Calculated properties

HSE06 on r²SCAN geometries run on amorphous In-Ga-Zn oxide (In:Ga:Zn = 2:1:2), In atom (bonded to 6 O; 3.78 Å from the defect) at an O vacancy holding one H (charge +1; as H on metal; the missing O was bonded to 1 In, 1 Ga and 1 Zn; nearest metals Ga at 1.6 Å, Zn at 2.0 Å, In at 2.4 Å, Zn at 3.5 Å and Zn at 3.7 Å) (remark: such values missed their lab check, which had only other elements; a learned potential made the glass) finished: ¹¹⁵In quadrupolar coupling constant C_Q = 160 MHz
HSE06 on r²SCAN geometries run on amorphous indium-gallium oxide (1:1 In:Ga), In atom (bonded to 7 O; 3.31 Å from the defect) at interstitial H (charge -1; as H on metal; nearest metals Ga at 1.7 Å, In at 2.0 Å, Ga at 2.7 Å, In at 3.3 Å and In at 3.3 Å) (remark: such values missed their lab check, which had only other elements; a learned potential made the glass; usually not the lowest form at this charge) finished: ¹¹⁵In quadrupolar coupling constant C_Q = -169 MHz
r²SCAN with semicore states run on amorphous indium-gallium oxide (2:1 In:Ga), In atom (bonded to 6 O at 2.10 to 2.43 Å) (the higher in coupling of 2 such), pristine, quenched model 1 (remark: such values missed their lab check, which had only other elements; a learned potential made the glass) finished: ¹¹⁵In quadrupolar coupling constant C_Q = -183 MHz
r²SCAN with semicore states run on low-density a-InGaZnO4 model with ρ = 5.24 g·cm⁻³, In atom (bonded to 5 O at 2.04 to 2.29 Å), pristine, quenched model 3 (remark: such values missed their lab check, which had only other elements; a learned potential made the glass; the sign means little, as η is near 1) finished: ¹¹⁵In quadrupolar coupling constant C_Q = 156 MHz
r²SCAN with semicore states run on a-InGaZnO (In:Ga:Zn = 3:1:1), In atom (bonded to 5 O at 2.05 to 2.27 Å), pristine, quenched model 1 (remark: such values missed their lab check, which had only other elements; a learned potential made the glass) finished: ¹¹⁵In quadrupolar coupling constant C_Q = 368 MHz
HSE06 on r²SCAN geometries run on amorphous In-Ga-Zn oxide (In:Ga:Zn = 4:2:3), In atom (bonded to 5 O; 3.36 Å from the defect) at an O vacancy (charge 0; the missing O was bonded to 3 In; nearest metals In at 1.5 Å, In at 2.1 Å, In at 2.5 Å, Zn at 2.8 Å and Zn at 3.3 Å) (remark: such values missed their lab check, which had only other elements; a learned potential made the glass) finished: ¹¹⁵In quadrupolar coupling constant C_Q = -82 MHz
HSE06 on r²SCAN geometries run on a-InGaZnO (In:Ga:Zn = 1:1:2), In atom (bonded to 6 O; 3.74 Å from the defect) at an O vacancy (charge +2; the missing O was bonded to 1 In, 1 Ga and 2 Zn; nearest metals Zn at 2.4 Å, Zn at 2.4 Å, Ga at 2.6 Å, Zn at 3.3 Å and Ga at 3.4 Å) (remark: such values missed their lab check, which had only other elements; a learned potential made the glass; includes a lasting rearrangement of the glass) finished: ¹¹⁵In quadrupolar coupling constant C_Q = 255 MHz
LAK on r²SCAN geometries run on a-InGaZnO (In:Ga:Zn = 10:1:1), In atom (bonded to 5 O at 2.00 to 2.17 Å), pristine, quenched model 1 (remark: such values missed their lab check, which had only other elements; a learned potential made the glass; the sign means little, as η is near 1) finished: ¹¹⁵In quadrupolar coupling constant C_Q = -196 MHz
HSE06 on r²SCAN geometries run on a-InGaZnO (In:Ga:Zn = 2:1:1), In atom (bonded to 6 O; 2.92 Å from the defect) at interstitial H (charge -1; as a hydroxyl; nearest metals In at 2.5 Å, In at 2.7 Å, Zn at 2.8 Å, Zn at 2.8 Å and In at 2.9 Å) (remark: such values missed their lab check, which had only other elements; a learned potential made the glass; the structure isn't a minimum in HSE06; metals trap two of the electrons, and in HSE06 such forms are almost never as stable as charge +1; includes a lasting rearrangement of the glass; the sign means little, as η is near 1) finished: ¹¹⁵In quadrupolar coupling constant C_Q = 97 MHz
LAK on r²SCAN geometries run on a-InGaZnO (In:Ga:Zn = 2:2:1), In atom (bonded to 5 O; 3.82 Å from the defect) at interstitial H (charge -1; as H on metal; nearest metals Ga at 1.6 Å, Ga at 2.4 Å, Zn at 2.5 Å, Zn at 3.0 Å and In at 3.5 Å) (remark: such values missed their lab check, which had only other elements; a learned potential made the glass; usually not the lowest form at this charge; includes a lasting rearrangement of the glass) finished: ¹¹⁵In quadrupolar coupling constant C_Q = -196 MHz
LAK on r²SCAN geometries run on amorphous indium-zinc oxide (5:1 In:Zn), In atom (bonded to 5 O; 2.03 Å from the defect) at an O vacancy (charge 0; the missing O was bonded to 4 In; nearest metals In at 2.0 Å, In at 2.1 Å, In at 2.3 Å, In at 2.4 Å and In at 3.5 Å) (remark: such values missed their lab check, which had only other elements; a learned potential made the glass; it may ionize in a larger cell) finished: ¹¹⁵In quadrupolar coupling constant C_Q = 230 MHz
r2SCAN meta-GGA run on amorphous In-Ga-Zn oxide (In:Ga:Zn = 5:1:3), In atom (bonded to 6 O; 3.34 Å from the defect) at interstitial H (charge -1; as H on metal; nearest metals Zn at 1.7 Å, Zn at 1.8 Å, Zn at 1.9 Å, In at 3.3 Å and In at 3.3 Å) (remark: such values missed their lab check, which had only other elements; a learned potential made the glass; usually not the lowest form at this charge) finished: ¹¹⁵In quadrupolar coupling constant C_Q = 132 MHz, quadrupole asymmetry parameter η = 0.61